Task: estimate the DFT-PBEsol result for the band of the skeletal bend at N bonded to two C, Hf and Ru (one mode per cell) at the reacting site after the step Hf(NMe2)4 → Hf(NMe2)3* + NMe2* on (2×2)-O/Ru(0001), 0.25 ML in hcp hollow sites (lateral cell size 1.0 nm²) (remark: such values missed their lab check in r2SCAN+rVV10; the product may have lower forms).
Answer: band position (harmonic approximation) 431 cm^-1

Task: estimate the RPBE at r²SCAN's lattice result for a complex of a phosphorus substitutional on carbon and a scandium substitutional on silicon (P$_{C}$–Sc$_{Si}$) in 4H-silicon carbide (4H, q = 0, point group C3v).
Answer: average P–Si bond length over 3 bonds to the defect P 2.144 Å

Task: estimate the LAK on r²SCAN geometries result for InGaZnO4 (R3m) with Re on 11.1% of the Zn sites (1.4×10²¹ cm⁻³) (crystal with Ga and Zn in separate layers, periodic array of neutral dopants, at the undoped r2SCAN lattice, site symmetry 1, no spin-orbit coupling) (remark: not checked against measurements; another form is close in energy, and other methods may prefer it).
Answer: electron–dopant scattering potential (rms matrix element × cell volume) for states 0.73 Å⁻¹ apart and 1.51 eV from the band edge 20 eV Å³

Q: What does r²SCAN + T-matrix give for a tungsten substitutional on germanium (W$_{Ge}$) in rutile germania (defect charge +1, spin magnetic moment 1 μ$_{B}$) (remark: not checked against measurements; the defect's scattering is probably a little low; a charged defect's resonance can depend on the cell's size; leaves out scattering by the defect's spin or reorientation)?
A: The frequency of the lowest phonon-scattering resonance, sharp or broad, determined from scattering phase shifts is 3.7 THz.

Q: What does DD-PBE0 on HSE06 geometries give for a complex of a lithium substitutional on aluminum and hydrogen in an interstitial position (Li$_{Al}$–H$_{i}$) in wurtzite aluminum nitride (charge 0, spin 1/2, about Cs symmetry, nucleus: Al with 4 N at 1.87 to 1.89 Å, 1.89 Å from the atom with the most spin, mean of 2 alike) (remark: the isotropic part lacks core polarization)?
A: The ²⁷Al Fermi contact coupling A$_{iso}$ is -27.9 MHz and the ²⁷Al anisotropic hyperfine constant b (A∥ = a + 2b) is 1.05 MHz.

Task: estimate the DFT-r2SCAN result for interstitial Cl at the Frank partial of vacancy type in silicon (Fd$\bar{3}$m) (Burgers vector 1/3⟨111⟩, line along ⟨110⟩, fault plane (111), core structure: 5/7 ring, with every atom fourfold, one defect per 15.4 Å of line) (remark: this method missed its lab check).
Answer: segregation energy to the dislocation for charge state +1, sign chosen so that positive means attraction 2.23 eV and segregation energy to the dislocation for charge state 0, sign chosen so that positive means attraction 2.51 eV

Task: estimate the DD-PBE0 on HSE06 geometries result for Cl on O's site next to Cl on O's site in alpha-Al2O3 (R-3c) (charge +1, spin 1/2, about C1 symmetry, nucleus: Al with 6 O at 1.93 to 2.01 Å, 2.63 Å from the atom with the most spin) (remark: this charge is never the stable one; the isotropic part lacks core polarization).
Answer: ²⁷Al Fermi contact coupling A$_{iso}$ 238 MHz and ²⁷Al anisotropic hyperfine constant b (A∥ = a + 2b) 16.3 MHz

Q: What does RPBE give for aluminium phosphide (F$\bar{4}$3m) (pure shear stress on the (111) plane in the [1$\bar{1}$0] direction)?
A: The true shear stress at a shear strain of 1.4% is 0.54 GPa, the true shear stress at a shear strain of 3.5% is 1.34 GPa, the true shear stress at a shear strain of 7% is 2.63 GPa, the true shear stress at a shear strain of 10.5% is 3.82 GPa, the true shear stress at a shear strain of 14% is 4.89 GPa and the true shear stress at a shear strain of 17.5% is 5.80 GPa.